Computed values

YTlGeBr6 (P312), (11-20) surface, 3.6 Å film by HSE06 (remark: doubtful: the cell's symmetry or starting geometry may have kept it from a lower structure) → electron affinity (EA) 3.55 eV
RuCo2CuAl4 (P4/mmm), neutral V_Ru center, supercell size: 32 atoms, reference: pure elements by r2SCAN → formation energy E_f 2.14 eV
FeWO4Cl (P4/nmm) by r2SCAN (remark: not the ground state) → directional harmonic mean hole mass ⟨1/mh*⟩⁻¹ 3.013 m0, largest atomic spin magnetic moment 4.081 Bohr magnetons
Cs2NiCl5 (I4mm) by optPBE-vdW (remark: doubtful) → effective mass of electrons 2.05 m0